Heusler TiCu<sub>2</sub>Al, -1.6% biaxial strain in the (001) plane by EAM (force field) -> strain-induced change in total energy -1.511 meV atom⁻¹, ⟨σ<sub>∥</sub>⟩ (tension positive) 0.980 GPa
Ti4Ni4In2BiSb [I-4], -1% biaxial strain in the (001) plane by CHGNet 0.3.0 (machine-learned potential) -> strain-induced change in total energy 2.298 meV atom⁻¹, ⟨σ<sub>∥</sub>⟩ (tension positive) -2.092 GPa
Ba<sub>3</sub>In<sub>2</sub>O<sub>6</sub> [I4/mmm], +1.5% shear strain between [110] and [001] by BEEF-vdW -> strain-induced change in total energy 0.478 meV atom⁻¹, tangential stress 0.558 GPa
orthorhombic calcium metagermanate perovskite, +1% uniaxial strain along [001] by r²SCAN+D3(BJ) -> strain-induced change in total energy 0.888 meV atom⁻¹, tension-positive uniaxial stress 2.792 GPa
zinc-blende beryllium sulphide, -1% biaxial strain in the (110) plane by PET-OMat-S (machine-learned potential) -> strain-induced change in total energy 1.904 meV atom⁻¹, ⟨σ<sub>∥</sub>⟩ (tension positive) -2.163 GPa
Au<sub>2</sub>CuSn [R3m], -1.5% biaxial strain in the (10-10) plane by PBEsol (remark: doubtful) -> strain-induced change in total energy 1.630 meV atom⁻¹
ZrRuTe [F-43m], +2.4% uniaxial strain along [111] by r2SCAN -> strain-induced change in total energy 5.868 meV atom⁻¹, tension-positive uniaxial stress 3.792 GPa
Na3Ag3Sb2 [R-3m], +2% uniaxial strain along [0001], other dimensions held by vdW-DF2 -> strain-induced change in total energy 1.028 meV atom⁻¹, tension-positive uniaxial stress 0.644 GPa
wurtzite MgSe [P63mc], +1.5% uniaxial strain along [1-100] by LDA -> strain-induced change in total energy 0.700 meV atom⁻¹, tension-positive uniaxial stress 0.651 GPa
HfSeH<sub>2</sub> [R-3m], -2% biaxial strain in the (0001) plane by r²SCAN+D3(BJ) -> strain-induced change in total energy 8.529 meV atom⁻¹, ⟨σ<sub>∥</sub>⟩ (tension positive) -5.586 GPa
In2Ga4AlP7 [Imm2], -2% uniaxial strain along [100] by GFN1-xTB (tight binding) -> strain-induced change in total energy 2.801 meV atom⁻¹, tension-positive uniaxial stress -1.956 GPa
RbSrCO3F [P-6m2], -1% biaxial strain in the (10-10) plane by MS0 -> strain-induced change in total energy 1.355 meV atom⁻¹, ⟨σ<sub>∥</sub>⟩ (tension positive) -1.027 GPa
ZnGa4P4S [R3m], +1% biaxial strain in the (11-20) plane by PBEsol -> strain-induced change in total energy 2.183 meV atom⁻¹, ⟨σ<sub>∥</sub>⟩ (tension positive) 1.732 GPa
MgZn<sub>2</sub>In<sub>2</sub>O<sub>6</sub> [R3m], +1% biaxial strain in the (11-20) plane by r2SCAN -> strain-induced change in total energy 1.470 meV atom⁻¹, ⟨σ<sub>∥</sub>⟩ (tension positive) 1.861 GPa
CuAlTe<sub>2</sub> (copper aluminum telluride) [I-42d], +1.5% biaxial strain in the (100) plane by r²SCAN+D3(BJ)-ATM -> strain-induced change in total energy 2.799 meV atom⁻¹, ⟨σ<sub>∥</sub>⟩ (tension positive) 1.092 GPa
pyrite-type magnesium dioxide, -2% biaxial strain in the (001) plane by r²SCAN+rVV10 -> strain-induced change in total energy 8.290 meV atom⁻¹, ⟨σ<sub>∥</sub>⟩ (tension positive) -6.898 GPa
RuIn<sub>3</sub> [P4<sub>2</sub>/mnm], +2.4% uniaxial strain along [110] by PBEsol -> strain-induced change in total energy 5.079 meV atom⁻¹, tension-positive uniaxial stress 3.033 GPa
romarchite (stannous oxide), -3% uniaxial strain along [110], other dimensions held by rVV10 -> strain-induced change in total energy 8.874 meV atom⁻¹, tension-positive uniaxial stress -5.172 GPa
Nb3CrC4 [Pm-3m], +1% biaxial strain in the (001) plane by PET-OMat-S (machine-learned potential) -> strain-induced change in total energy 4.195 meV atom⁻¹, ⟨σ<sub>∥</sub>⟩ (tension positive) 5.965 GPa
ordered InP<sub>0.8</sub>Sb<sub>0.2</sub> [I-4m2], -2% biaxial strain in the (001) plane by GFN1-xTB (tight binding) -> strain-induced change in total energy 5.005 meV atom⁻¹, ⟨σ<sub>∥</sub>⟩ (tension positive) -1.423 GPa
fluorite-type strontium dichloride, -1.6% uniaxial strain along [110] by MACE-MPA-0+D3(BJ) (machine-learned potential) -> strain-induced change in total energy 0.742 meV atom⁻¹, tension-positive uniaxial stress -0.525 GPa
LiSc<sub>2</sub>TaO<sub>6</sub> [R3], +0.75% biaxial strain in the (0001) plane by optPBE-vdW -> strain-induced change in total energy 1.083 meV atom⁻¹, ⟨σ<sub>∥</sub>⟩ (tension positive) 2.245 GPa
ordered SnS<sub>1.5</sub>Se<sub>0.5</sub> [Ima2], -3% biaxial strain in the (001) plane by r2SCAN -> strain-induced change in total energy 13.79 meV atom⁻¹, ⟨σ<sub>∥</sub>⟩ (tension positive) -3.102 GPa
ScGaAl<sub>2</sub>N<sub>4</sub> [Cmmm], +2% biaxial strain in the (100) plane by mBEEF -> strain-induced change in total energy 12.80 meV atom⁻¹, ⟨σ<sub>∥</sub>⟩ (tension positive) 10.80 GPa
PbSnSSe [P2/m], +1.6% biaxial strain in the (010) plane by LDA -> strain-induced change in total energy 4.608 meV atom⁻¹, ⟨σ<sub>∥</sub>⟩ (tension positive) 1.792 GPa
orthorhombic zinc germanium dinitride [Pna2<sub>1</sub>], -1% uniaxial strain along [100] by PBEsol -> strain-induced change in total energy 0.930 meV atom⁻¹, tension-positive uniaxial stress -2.624 GPa
MgZn<sub>3</sub>S<sub>2</sub>Se<sub>2</sub> [R3m], +1% uniaxial strain along [0001], other dimensions held by MACE-MPA-0 (machine-learned potential) -> strain-induced change in total energy 0.782 meV atom⁻¹, tension-positive uniaxial stress 1.092 GPa
Al2BAs3 [I-4m2], -1.5% biaxial strain in the (001) plane by PBEsol -> strain-induced change in total energy 4.092 meV atom⁻¹, ⟨σ<sub>∥</sub>⟩ (tension positive) -2.263 GPa
Na2PtI6 [R-3], +3% uniaxial strain along [11-20], other dimensions held by r²SCAN+D3(BJ) -> strain-induced change in total energy 2.700 meV atom⁻¹, tension-positive uniaxial stress 0.797 GPa
NbVO5 [Pmn21], +2.4% biaxial strain in the (001) plane, other dimensions held by vdW-DF3-opt1 -> strain-induced change in total energy 11.27 meV atom⁻¹, ⟨σ<sub>∥</sub>⟩ (tension positive) 5.586 GPa
BaGaAlSe<sub>4</sub> [P4/nbm], +1.5% biaxial strain in the (001) plane, other dimensions held by rev-vdW-DF2 -> strain-induced change in total energy 2.572 meV atom⁻¹, ⟨σ<sub>∥</sub>⟩ (tension positive) 0.910 GPa
Al2PSb [R3m], -4.5% biaxial strain in the (10-10) plane by MS1 -> strain-induced change in total energy 48.17 meV atom⁻¹, ⟨σ<sub>∥</sub>⟩ (tension positive) -7.098 GPa